We ran vdW-DF-cx on a carbon-for-nitrogen substitution (next to 1 Ge and 3 Si) in ZrGe$_{2}$Si$_{3}$N$_{8}$ [Imm2] (1 out of 16) (remark: doubtful: it includes the strain energy of another functional's geometry) and found that its substitutional energy is 3.64 eV.
We ran PBEsol on Pd$_{5}$Ni$_{7}$Ti$_{2}$Sc$_{2}$ [I$\bar{4}$2m] and found that its volume is 13.1 A^3/atom.
We ran vdW-DF-C09 on a neutral Zn-on-Al antisite in LaPd4ZnAl2 [R-3m] (32-atom cell, from the pure elements) (remark: doubtful: it includes the strain energy of another functional's geometry) and found that its defect formation enthalpy ΔH$_{f}$ is 0.70 eV.
When HfTa3 [P4/mmm] is calculated with PBEsol, the transverse acoustic velocity v$_{T}$ in polycrystalline form is 1.830 km/s and the Debye temperature derived from elastic moduli is 232.3 K.
We ran PET-MAD-S 1.6 (machine-learned potential) on Ag substituting for Au in HfAuN [R-3m] (1 in 8) and found that its substitutional energy is 0.52 eV.
When TiTaMo3 [Fmm2] is calculated with PBEsol, the lowest optical-branch frequency at the BZ center (negative for an imaginary mode) is 79.03 1/cm.
When Co$_{6}$Cr$_{2}$MnGe$_{3}$ [C2/m] is calculated with PET-OMat-S (machine-learned potential), the volume is 11.9 A^3/atom.
When VTiS$_{2}$ [P$\bar{3}$1m] is calculated with vdW-DF2 (remark: doubtful), the mixing energy relative to TiS and VS in the P63/mmc structure is -0.750 meV atom⁻¹.
When a neutral vacant copper site in Cu$_{2}$Pt$_{7}$ [P$\bar{3}$1m] (27-atom supercell) is calculated with HSE06, the density of states within about 0.4 eV of the Fermi energy is 0.672 states/eV per atom.
We ran r²SCAN on Mn$_{3}$MoTi$_{2}$ [P4/mmm] and found that its elastic modulus C$_{13}$ is 92.62 GPa, its elastic modulus C$_{33}$ is 347.0 GPa, its elastic modulus C$_{44}$ is 79.27 GPa, its highest spin moment of any atom is 1.410 μ_B, its polycrystalline Poisson's ratio ν (Hill average) is 0.275 and its isotropic aggregate V$_{P}$ is 6.600 km/s.
When Al$_{5}$Ni$_{4}$Ru [P4/mmm] is calculated with optB88-vdW, the density of states within about 0.4 eV of the Fermi energy is 0.439 states/eV per atom.
When a neutral vacant palladium site (site 3 of 4) in Pd$_{9}$NbTi$_{2}$ [P4/mmm] (relative to the pure elements, supercell of 48 atoms) is calculated with PBEsol, the defect formation enthalpy ΔH$_{f}$ is 2.31 eV.